First-principles data

Within GGA-PBEsol, the (10$\bar{1}$0) face of tantalum niobium carbide (Ta$_{2}$NbC$_{3}$) (P$\bar{3}$m1) (5.4 Å film) is found to have a density of states within about 0.2 eV of the Fermi energy of 0.367 states/eV per atom.